First-principles data

Formula	Case	Method	Remark	Quadrupole coupling C_Q of ¹⁷O [MHz]
amorphous InGaZnO4 of low density (5.24 g/cm³)	O atom (bonded to 1 Ga and 3 Zn at 1.79 to 2.09 Å), defect-free, quenched sample 8	HSE06 on r2SCAN geometries	such values missed their lab check; a learned potential made the glass	-3.20